r2SCAN ΔSCF on r2SCAN+rVV10 geometries run on bare Cu(100), surface Cu atom (bonded to 8 Cu, and to O of the adsorbate; 0.1 Å above the adsorbate-free surface's top heavy atom) beside intact adsorbed acetic acid, coverage 0.99 per nm² finished: Cu 2p3/2 BE (vs. E_F, one-point calibration to experiment) = 932.38 eV, E_B(Cu 2p3/2) − E_B(substrate Cu 2p3/2) = -0.42 eV, Cu 2p3/2 CLS in the initial-state approximation, relative to the substrate peak = -0.54 eV, final-state component of the Cu 2p3/2 CLS (referenced to the substrate line) = 0.12 eV